Computed values

crystal, symmetry, method, result
Nb5W4, I4/mmm, r2SCAN, maximum ρλ over the transport axes 9.57 ×10⁻¹⁶ Ω m²
AlRuSi, P-1, r2SCAN, maximum ρλ over the transport axes 91.4 ×10⁻¹⁶ Ω m²
Mg2AgIn, Pmm2, r2SCAN, maximum ρλ over the transport axes 15.2 ×10⁻¹⁶ Ω m²
FeV5, Cmmm, r2SCAN, maximum ρλ over the transport axes 13.5 ×10⁻¹⁶ Ω m²; degree of transport spin polarisation 16 %
Ba2Mg, Pnma, r2SCAN, maximum ρλ over the transport axes 254 ×10⁻¹⁶ Ω m²
Al5Ba2InSr3, P-6m2, r2SCAN, maximum ρλ over the transport axes 33.4 ×10⁻¹⁶ Ω m²
LaPd2Si2, I4/mmm, r2SCAN, maximum ρλ over the transport axes 15.2 ×10⁻¹⁶ Ω m²
Au4BaSr2, I-42d, r2SCAN, maximum ρλ over the transport axes 39.1 ×10⁻¹⁶ Ω m²
Ir3Ru, I4/mmm, r2SCAN, maximum ρλ over the transport axes 4.23 ×10⁻¹⁶ Ω m²
CCr2Hf2Si2, C2/m, r2SCAN, maximum ρλ over the transport axes 21.5 ×10⁻¹⁶ Ω m²
Ga10La2Pt, I4/mmm, r2SCAN, maximum ρλ over the transport axes 51.6 ×10⁻¹⁶ Ω m²
Hf2NbRh, P4/mmm, r2SCAN, maximum ρλ over the transport axes 9.28 ×10⁻¹⁶ Ω m²
Mo3NbV6, P2_1/m, r2SCAN, maximum ρλ over the transport axes 10.9 ×10⁻¹⁶ Ω m²; degree of transport spin polarisation 20 %
layered perovskite O4RuSr2, -, r2SCAN, maximum ρλ over the transport axes 476 ×10⁻¹⁶ Ω m²; degree of transport spin polarisation -100 %
AlLaPt, Pnma, r2SCAN, maximum ρλ over the transport axes 41.4 ×10⁻¹⁶ Ω m²
YPt4CuAl2, R-3m, r2SCAN, maximum ρλ over the transport axes 32.1 ×10⁻¹⁶ Ω m²